Calculated properties

Formula; Symmetry; Method; Remark; Lowest optical phonon at the zone centre (negative if imaginary) [cm⁻¹]
Fe5Pt2Pd2Ni; P4mm; GGA-PBEsol; -; 53.60
Ta4Rh5; I4/mmm; GGA-PBEsol; -; 75.52
YNiSiN; P4/nmm; MACE-MPA-0 (machine-learned potential); -; 108.6
InSnI3; C2/m; PET-OMAD-S+D3(BJ) (machine-learned potential); doubtful: it relaxed to a cell whose proportions differ from the given one's by over 8%; 23.66
Cd3Zn2S2Te3; Imm2; PET-OMAD-S (machine-learned potential); -; 28.24
Cr2Fe5; I4/mmm; MEAM (force field); -; 120.9
CdHg2S2Se; Cmc21; Stillinger-Weber (force field); -; 59.59
Sn5As4P; I4/mmm; PET-MAD-S 1.6 (machine-learned potential); -; -56.81